Calculated properties

RPBE//rev-vdW-DF2 run on reaction RuCp2* + O* → Ru(Cp)* + cyclo[CH(O)CHCHCHCH]* on Ru(0001) precovered with 5.0 O per nm², surface cell area 1.59 nm² (remark: a lower path, on which other bonds change too, may exist; the barrier may be too low, as DFT didn't follow the whole path; the clean surface's value is doubtful; only an estimate, as no saddle converged; the clean surface's cell may differ in width) finished: energy of the transition state less that on the clean surface, both relative to the gas = 1.28 eV
RPBE//rev-vdW-DF2 run on reaction MoH2Cp2* → MoHCp2* + H* on Mo(110) precovered with 1.1 (Cp) per nm², surface cell area 1.75 nm² (remark: the barrier may be far too high, as the path may not begin at the reactant's lowest pose; only an estimate, as no saddle converged; the clean surface's value is doubtful) finished: energy of the transition state less that on the clean surface, both relative to the gas = 0.38 eV